Computed values

| crystal | space group | theory | average bond length from N to its 4 closest atoms [Å] | average bond length from As to its 4 closest atoms [Å] |
|---|---|---|---|---|
| Ga₃AlAsN₃ | Pm | DFT (PBEsol) | 1.996 | 2.328 |